RuPbGeTaO6 (space group F-43m) by PET-OMat-S (machine-learned potential) => volume 13 Å3/atom